First-principles data

Yb2LuO5B (P2/m)
functional: r²SCAN
net magnetic moment: 0.01 μB per atom